Crystal  Space group  System  Theory  Remark  Result
RuNiHf₂Sb₂  No. 122  -  DFT (r2SCAN)  -  specific isochoric heat capacity cv at T = 298 K 0.187 J g⁻¹ K⁻¹
InGaN2  Pmc21  -  DFT (r2SCAN)  -  refractive index for polarisation parallel to the a-axis 2.581; n (E ∥ b) 2.589; refractive index nc (E ∥ c) 2.605
laitakarite (Bi₄Se₃)  No. 166  T = 300 K  r2SCAN+rVV10  metallic, and in good metals electrons carry most of the heat; the lattice part leaves out scattering by electrons, so may be too high  lattice thermal conductivity (kL) 1.5 W/m-K; κ_lat without phonon-isotope scattering 1.5 W/m-K; lattice contribution to the thermal conductivity with 100 nm grains 1.2 W/m-K; lattice component of thermal diffusivity 1.2 mm²/s; volumetric heat capacity at constant volume 1.33 MJ/(m³ K); anharmonic phonon linewidth as a percentage of phonon frequency (weighted by heat capacity) 3.2
CaSc2O4  Fd-3m  at 600 K  DFT (r2SCAN)  -  phonon frequency below which 50% of the heat is carried for a grain size of 100 nm 103 1/cm; phonon frequency below which 90% of the heat is carried for a grain size of 100 nm 290 1/cm
Cu6SnWS8  F-43m  at 300 K  DFT (r2SCAN)  -  third-order force as a percentage of the second-order force for classical thermal displacements 20; Γ_4ph as a percentage of Γ_total for heat-carrying phonons 14; Wigner coherence term as a percentage of total κL 3
InMg₂CuS₄  No. 121  -  DFT (r2SCAN)  -  refractive index for light polarized perpendicular to the c axis 2.365; refractive index nc (E ∥ c) 2.256
PtSiS  No. 29  -  DFT (r2SCAN)  -  specific isochoric heat capacity cv at T = 298 K 0.249 J g⁻¹ K⁻¹
Zn₂La₂SbAsO₂  No. 99  -  DFT (r2SCAN)  -  1D u_rms(La) at 298 K 0.083 Å; 1D u_rms(Zn) at 298 K 0.115 Å; 1D u_rms(Sb) at 298 K 0.099 Å; 1D u_rms(As) at 298 K 0.101 Å; 1D u_rms(O) at 298 K 0.089 Å
MoW₃Te₂Se₆  No. 187  T = 600 K  r2SCAN+rVV10  -  lattice thermal conductivity (kL) 15 W/m-K; κ_lat without phonon-isotope scattering 15 W/m-K; lattice contribution to the thermal conductivity with 100 nm grains 8.4 W/m-K; lattice component of thermal diffusivity 7.9 mm²/s; volumetric heat capacity at constant volume 1.86 MJ/(m³ K); anharmonic phonon linewidth as a percentage of phonon frequency (weighted by heat capacity) 0.62
Ca₃Sr₃As₄P₂  No. 189  -  r2SCAN+rVV10  -  averaged Sr self-IFC 90 N/m; averaged Ca self-IFC 73 N/m; averaged As self-IFC 103 N/m; averaged P self-IFC 102 N/m
CrBiCa₂O₆  No. 11  T = 300 K  r2SCAN+U  -  lattice thermal conductivity (kL) 3.6 W/m-K; κ_lat without phonon-isotope scattering 3.6 W/m-K; lattice contribution to the thermal conductivity with 100 nm grains 2.7 W/m-K; lattice component of thermal diffusivity 1.3 mm²/s; volumetric heat capacity at constant volume 2.72 MJ/(m³ K); anharmonic phonon linewidth as a percentage of phonon frequency (weighted by heat capacity) 3.1
SbO₂F  No. 9  electrons  r2SCAN+SOC  -  thermopower S with 1e+18 carriers/cm³ at 300 K -400 μV/K; thermopower S with 1e+19 carriers/cm³ at 300 K -209 μV/K; thermopower S with 1e+20 carriers/cm³ at 300 K -67 μV/K
Cu2CdSiTe2S2  C2  at 300 K  DFT (r2SCAN)  -  phonon frequency below which 50% of the heat is carried for a grain size of 100 nm 37 1/cm; phonon frequency below which 90% of the heat is carried for a grain size of 100 nm 66 1/cm
MgAg₂SiS₄  No. 121  -  DFT (r2SCAN)  -  electron Fröhlich coupling constant 0.553; binding energy of the electron polaron 24 meV; electron polaron effective mass 0.28 m_e; Frohlich coupling strength for holes 1.30; h⁺ polaron binding energy 57 meV; m_pol (holes) 1.8 m_e
CsCl-type RuHf  -  -  r2SCAN+SOC  The undoped crystal's own electrons and holes change the coefficient by 10 μV/K or more up to 10²¹ per cm³ at 300 K, up to 10²¹ at 600 K and up to 10²¹ at 900 K, and the second set's often at heavier doping and lower temperature too. Those values hang on the overlap, and on giving electrons and holes the same relaxation time  σ/τ (undoped, 300 K) 330 ×10¹⁸ per Ω m s; σ/τ (undoped, 600 K) 340 ×10¹⁸ per Ω m s; σ/τ (undoped, 900 K) 340 ×10¹⁸ per Ω m s
GaScMgO₄  No. 74  -  DFT (r2SCAN)  -  static εr 11.6